First-principles data

Within PBEsol ΔSCF on r2SCAN+rVV10 geometries, a surface Ta atom (bonded to 10 Ta, and to B of the adsorbate; level with the adsorbate-free surface's top heavy atom) beside the adsorbed product of the step BCl3 → BCl2* + Cl* on clean Ta(110) (coverage = 0.81/nm2) (remark: its lab check passed, but had no case like this; the product may have lower forms) is found to have a Ta 4f7/2 core-level binding energy (CLBE, Fermi-level reference, aligned to one measured peak) of 21.92 eV and a Ta 4f7/2 core-level shift with respect to the substrate line of 0.36 eV. Within r2SCAN ΔSCF on r2SCAN+rVV10 geometries, a surface Ta atom (bonded to 3 N, and to F and Mo of the adsorbate; 0.1 Å above the adsorbate-free surface's top heavy atom) beside reacted MoF6 (split into F4Mo (on Ta) and 2 × F (on Ta)) on bare θ-TaN(0001), ending in Ta (coverage = 1.12/nm2) (remark: its lab check passed, but had no case like this; the surface is metastable, as it has a lower form; its calibration, in a metal, may not carry over; other products may be lower) is found to have a Ta 4f7/2 core-level binding energy (CLBE, Fermi-level reference, aligned to one measured peak) of 22.94 eV.